## amorphous Hf0.7Mg0.3O1.46N0.16/GaN interface
r2SCAN with hybrid band edges results
remark: a learned potential made the glass; this method failed a lab check: barrier for electrons
conduction band offset (insulator relative to the semiconductor): 1.737 eV

## Gd3Si5 on Ga2AsP(001)
r2SCAN with HSE06 band edges results
remark: this method failed a lab check: a barrier's change between two contacts on one III–V crystal; this method failed a lab check: a barrier's change between two nitrides or other such compounds on Si or Ge; 4f levels left out
Ec − EF at the interface: 0.54 eV
EF − Ev at the interface: 1.27 eV